At the r2SCAN+rVV10 level, AuBr₂Cl [C2/m, monoclinic] shows a calculated direct band gap of 0.62 eV.

At the HSE06 level, ClNSn [Pmmn, orthorhombic] shows a calculated direct band gap of 2.20 eV.

At the HSE06 level, La3O4Br [P4/mmm] shows a calculated direct band gap of 4.19 eV.

At the HSE06 level, BeF₄Pb [Pnma, orthorhombic] shows a calculated direct band gap of 6.82 eV.